{"compound": "MnRh", "space_group": "Pm-3m", "method": "HSEsol", "density of states within about 0.2 eV of the Fermi energy [states/eV per atom]": 0.703, "spin polarization near E_F [%]": 46.71, "highest spin magnetic moment among all atomic sites [μB]": 4.153, "experiment": "MnRh (tetragonal CuAu (L1_0) type, P4/mmm): ordered moment = 2.3 μB (for Mn, 77 K, neutron diffraction)"}
{"compound": "PbHfSr4O8", "space_group": "P2/m", "method": "DFT (LDA)", "volume per atom [Å³ per atom]": 15}